rev-vdW-DF2 gives RbInBiH [P3m1, #156] (remark: without LO-TO splitting) a highest zone-center phonon of 1317 cm-1. GGA-PBEsol predicts that Nb2Co3NiSi4 [P-4m2] has an elastic constant C12 of 145.6 GPa, an elastic constant C13 of 164.1 GPa, an elastic constant C33 of 361.8 GPa, an elastic constant C44 of 99.04 GPa, a Poisson's ratio (Hill average) of 0.294 and a longitudinal speed of sound in a polycrystal of 7.074 km/s. HSE12 predicts that Ca$_{2}$CoNi$_{3}$ [C2/m, #12] ([010] axis strained by +3.6%, remaining dimensions unchanged) has a density of states within about 0.4 eV of the Fermi level of 0.261 states/eV per atom, a spin polarisation near the Fermi level of -3.02 % and a largest spin moment on one atom of 1.891 μB. HSE06 predicts that Mg$_{2}$Cd$_{3}$Se$_{3}$Te$_{2}$ [R3m, #160] (under biaxial strain of -1.5% in the (10$\bar{1}$0) plane) has a calculated smallest direct gap of 1.207 eV. EAM (force field) predicts that TaW5Mo4 [P4/mmm] (+1.5% biaxial strain in the (001) plane) has a volume of 16 Å³/atom. GGA-PBEsol predicts that Nb$_{7}$Rh$_{6}$ [R$\bar{3}$m, #166] has a formation energy of -0.4 eV/atom. r²SCAN gives Ni$_{3}$In [I4/mmm, #139] a bulk modulus of 175 GPa. DD-RSH-CAM gives Mg$_{2}$RuH$_{6}$ [Fm$\bar{3}$m, #225] (under 6 GPa) (remark: doubtful: the step to a band edge, which was taken from another method's bands, may not hold here) a calculated smallest direct gap of 5.402 eV. r²SCAN gives B$_{7}$NAs$_{6}$ [I$\bar{4}$m2, #119] (with the lattice vectors of B$_{7}$NP$_{6}$) a mean distance to the nearest neighbour of 1.901 Å and a mean distance from the As site to its 4 nearest neighbours of 1.947 Å. GGA-PBEsol gives RuAuF6 [R-3] a volume of 14 Å³/atom. HSE06 predicts that VMoF$_{6}$ [R$\bar{3}$, #148] has a formation energy of -3.0 eV/atom. r²SCAN gives Rb2PbHfSe4 [P2/m] a bulk modulus of 38 GPa. optB86b-vdW predicts that MoFeIr$_{2}$ [P4/mmm, #123] has a volume of 14 Å³/atom. GGA-PBEsol gives Ag$_{2}$In$_{2}$GaSn$_{3}$ [C222, #21] ((100)-plane biaxial strain: +2%, cell clamped out of plane) (remark: doubtful) a density of states within about 0.2 eV of the Fermi level of 0.367 states/eV per atom. r2SCANh predicts that NaSnF2Cl [P21/m] has a calculated smallest direct gap of 4.745 eV. PET-OMat-S+D3(BJ) (machine-learned potential) predicts that CsAlF4 [P4/mbm] (on the lattice of RbAlF4) has a highest zone-centre vibration of the computed cell of 694.5 cm⁻¹. DD-PBE0 gives CaMgPH [R$\bar{3}$m, #166] (under biaxial strain of +2% in the (0001) plane) a calculated smallest direct gap of 3.181 eV. HSE06 predicts that Li$_{8}$Pb [I4/mmm, #139] (remark: doubtful: it includes the strain energy of another functional's geometry) has a formation energy of -0.2 eV/atom. r2SCAN+rVV10 predicts that tin ditelluride (SnTe$_{2}$) [P6$_{3}$mc, #186] ((0001)-plane biaxial strain: -3%, cell clamped out of plane) has an energy relative to the unstrained cell of 20.28 meV/atom and a mean in-plane stress, positive in tension of -3.525 GPa. PET-OMAD-S (machine-learned potential) gives InAl6P2As5 [Imm2] a shear modulus (Hill average) of 35.60 GPa, a Young's modulus (Hill average) of 91.23 GPa, a Poisson's ratio (Hill average) of 0.281, a Vickers hardness (empirical estimate) of 5.376 GPa, a longitudinal speed of sound in a polycrystal of 5.620 km/s and a transverse speed of sound in a polycrystal of 3.101 km/s. HSEsol predicts that In$_{3}$GaV$_{4}$O$_{16}$ [C2, #5] has a calculated band gap of 3.1 eV. r²SCAN predicts that Zr$_{5}$MnSb$_{3}$ [P6$_{3}$/mcm, #193] (non-spin-polarized) has a lattice constant a of 8.645 Å, a lattice constant c of 5.794 Å, a density of 7.760 g/cm³ and a mean distance to the nearest neighbour of 2.791 Å. GGA-PBEsol gives MgPb$_{4}$SSe$_{4}$ [I4/m, #87] a volume of 26 Å³/atom. r²SCAN gives RbHgTlCl$_{6}$ [P312, #149] an electron effective mass of 0.89 m_e. r²SCAN gives Ti2RuNiBi2 [I-42d] an electron effective mass of 0.92 m_e. r2SCAN+D3(BJ) gives HfSn$_{4}$S$_{4}$Se$_{6}$ [P3m1, #156] a median energy of the optical transitions of 4.993 eV. r²SCAN predicts that Mn$_{2}$Zr$_{2}$CSi$_{2}$ [I4/mmm, #139] (remark: doubtful) has a formation energy of -0.6 eV/atom. GGA-PBEsol predicts that InGa$_{2}$Al$_{3}$As$_{6}$ [P3m1, #156] ([11$\bar{2}$0] axis strained uniaxially by -0.8%) has a hole mass (harmonic mean over directions) of 0.199 m_e, an energy relative to the unstrained cell of 0.500 meV/atom and a uniaxial stress, positive in tension of -0.813 GPa. r²SCAN predicts that K2TiN2 [P-3m1] (-1.2% biaxial strain in the (0001) plane) has a lattice constant a of 3.137 Å, a lattice constant c of 10.61 Å, a density of 2.829 g/cm³, a mean distance to the nearest neighbour of 2.296 Å, a shortest distance from K to its first shell of neighbours of 2.584 Å and a longest distance from K to its first shell of neighbours of 2.584 Å. SevenNet-l3i5 (machine-learned potential) predicts that CuHgAlSe$_{3}$ [Cm, #8] has a formation energy of -0.5 eV/atom. r²SCAN gives Ba2Au2HfS5 [C2/m] a formation energy of -1.5 eV/atom. BEEF-vdW gives Ta$_{2}$P$_{2}$SO [P$\bar{1}$, #2] (remark: doubtful: it includes the strain energy of another functional's geometry) a formation energy of -1.0 eV/atom.